{"compound": "BaGe7P12", "space_group": "No. 148", "system": "p-type carriers", "method": "HSE06 + spin-orbit coupling", "thermopower S with 1e+18 carriers/cm³ at 300 K [μV/K]": 510, "thermopower S with 1e+19 carriers/cm³ at 300 K [μV/K]": 315, "thermopower S with 1e+20 carriers/cm³ at 300 K [μV/K]": 146, "thermopower S with 1e+21 carriers/cm³ at 300 K [μV/K]": 64}